amorphous In-Ga oxide (In:Ga = 3:1), O atom (bonded to 3 In and 1 Ga; 2.80 Å from the defect) at an O vacancy holding two H (charge +2; as one H on metal and a hydroxyl; the missing O was bonded to 1 In and 2 Ga; nearest metals In at 1.8 Å, Ga at 1.8 Å, Ga at 2.7 Å, Ga at 2.9 Å and Ga at 3.5 Å) by DFT (r2SCAN) (remark: not checked against measurements; a learned potential made the glass; without the cell's charged background, about 0.2 eV higher per unit of positive charge; with the core hole its sign may differ) -> initial-state contribution to the O 1s binding energy shift from the average over O atoms in the defect-free film 0.17 eV, initial-state O 1s core-level binding energy shift relative to the same atom in the defect-free structure -0.05 eV
2D SnSe (monolayer, SnS prototype), at +2% strain along the zigzag axis with the other axis held, in a form with the polar displacement turned along the zigzag axis, on the polar form's lattice by DFT (LDA) (remark: not checked against measurements; the polar form is unstable) -> E − E_polar -3.06 meV per 4-atom cell
ordered Hf0.5Zr0.5O2 in Pc, W substitutional on Hf, net spin moment: 2 μB for charge 0, 3 μB for charge -1 by DD-r2SCAN (remark: such values missed their lab check) -> reorganization energy in charge state 0, from the optimized geometry of charge state -1 1.43 eV, electron–phonon coupling strength (Huang–Rhys factor) in charge state 0, from the geometry of charge state -1 45, effective vibrational quantum ħΩ at charge 0 along the generalized coordinate Q between charge states 0 and -1 28 meV, effective vibrational quantum ħΩ at charge -1 along the generalized coordinate Q between charge states 0 and -1 22 meV
a-InGaZnO (In:Ga:Zn = 3:1:2), O atom (neighbours Zn at 1.96 Å (which has 4 O), In at 2.04 Å (5 O), In at 2.10 Å (6 O); 2.44 Å from the defect) at interstitial H (charge 0; as H on metal; nearest metals Zn at 1.7 Å, In at 2.6 Å, In at 2.7 Å, Zn at 3.0 Å and Ga at 3.0 Å) by DFT (r2SCAN) (remark: a learned potential made the glass; the structure isn't a minimum in HSE06; this form is never the stable one in HSE06) -> A_iso(¹⁷O) -55.3 MHz, smallest-magnitude principal value of the ¹⁷O hyperfine tensor -39.8 MHz, principal ¹⁷O hyperfine coupling constant of intermediate magnitude -40.1 MHz, principal ¹⁷O hyperfine coupling constant of largest magnitude -86.0 MHz
Mo(110) with one threefold-site O atom per two top-layer Mo atoms (2×1 periodicity), S atom (bonded to H and C, and to 2 Mo of the surface) of intact adsorbed EtSH, adsorbed at a surface density of 0.89 × 10¹⁴ per cm² by r2SCAN ΔSCF on r2SCAN+rVV10 geometries (remark: its lab check passed, but had no case like this; at best metastable, as a reacted form is lower) -> S 2p3/2 core-level binding energy relative to EF (calibrated against one experimental peak) 163.88 eV
single Ru atom on unsupported pristine single-layer graphene at 4% equibiaxial tensile strain, at the transition state for crossing the sheet by r2SCAN+rVV10 -> absolute out-of-plane displacement from the sheet mid-plane 0.00 Å, Bader charge on the Ru atom 0.85 e, atomic moment of ruthenium by Hirshfeld analysis 0.00 μ_B, total magnetisation 0 μ_B, shortest Ru-C distance 1.92 Å, deformation energy of the sheet 12.43 eV
Zn-Hf co-doped wurtzite AlN with 12.5% Zn and 12.5% Hf on the cation sites, relaxed lattice parameters and positions (zero stress), one Al36Zn6Hf6N48 SQS, no configurational averaging by DFT (LDA) (remark: the same calculation in r2SCAN+rVV10 missed its lab check) -> high-frequency dielectric constant perpendicular to the c axis 5.20, ion-clamped dielectric constant parallel to c 5.52
In-substituted wurtzite GaN (33.3% cation-site substitution), Ga32In16N48 SQS (one configuration), (0001) film strained biaxially by -1%, homogeneous +P to -P or reverse switching through the layered hexagonal structure by HSE06 on r2SCAN+rVV10 geometries -> computed VBM–CBM gap (at the transition state) 2.5 eV